{"formula": "regular Hf atom (as a self-trapping site) near the interface of amorphous HfO2 on amorphous In3GaZn2O8", "case": "layer: amorphous HfO2, distance from interface 1: 2.4 Å, bonded atoms: 6 O", "xc": "DFT-r2SCAN", "remark": "one site in one model; shallow levels aren't counted", "stable charge state q for any E_F in the a-In3GaZn2O8 gap [e]": 0.00}